DFT results

Task: estimate the r2SCAN meta-GGA result for FePtAl2 [Fm-3m].
Answer: interband ε_2 at 0.5 eV 51, interband ε_2 at 0.75 eV 45, interband ε_2 at 1 eV 38, interband ε_2 at 1.25 eV 33, interband ε_2 at 1.5 eV 28 and interband ε_2 at 2 eV 22

Q: What does r2SCAN+U give for F4 Ni1 Rb2 [#139]?
A: The hole effective mass in the ab plane is 20 mₑ.